Computed values

compound, system, theory, remark, s-like net spin within the atom's PAW radius [electrons], p component of the local spin magnetization in the PAW sphere [electrons], d-projected spin population within the atomic PAW sphere [electrons]
a-InGaZnO4 cooled at a rate of 270 × 10¹² K/s, "Zn atom (neighbours O at 1.96, 2.02, 2.08 and 2.10 Å; H at 1.97 Å; nearest metal Ga at 3.26 Å; 1.97 Å from the defect) at interstitial H (charge 0; as H on metal; nearest metals Zn at 1.8 Å, Zn at 2.0 Å, In at 2.3 Å, Ga at 2.7 Å and Ga at 3.1 Å)", r²SCAN, a learned potential made the glass; this form is never the stable one in HSE06, -0.003, 0.000, 0.027